Calculated properties

Q: What does HSE06 ΔSCF on r2SCAN geometries give for an In atom (neighbours O at 2.07, 2.10, 2.10, 2.16 and 2.44 Å; nearest metal In at 3.13 Å; 3.77 Å from the defect) at interstitial H (charge +1; as a hydroxyl; nearest metals Ga at 2.6 Å, Zn at 2.7 Å, In at 2.7 Å, In at 3.0 Å and In at 3.0 Å) in amorphous InGaZnO4 (cooled at 270 K/ps) (remark: not checked against measurements; a learned potential made the glass; includes a lasting rearrangement of the glass; without the cell's charged background, about 0.2 eV higher per unit of positive charge)?
A: The EB(In 3d) − ⟨EB(In 3d, defect-free film)⟩ is 0.22 eV.